{"formula": "Al_Hf at the 180° domain wall on (010) in polar orthorhombic HfO2 (space group Pca2_1)", "case": "with the tetragonal pattern kept and the polar layers in register, at -1% biaxial strain across the polar axis, charge -1, defect at (0, 0, 0) of the non-polar parent's cell, one defect per 53 Å² of wall", "xc": "r2SCAN+rVV10", "remark": "not checked against measurements; uncorrected for its images' field, which can attract the wall", "magnitude of ΔE between the domains on either side of the wall [eV]": 0.000}